[r2SCAN+U fit to orders] V₅O₈ in Pbca, transition: Curie: Curie–Weiss temperature Θ_CW from exchange parameters fitted to magnetic orderings = 356 K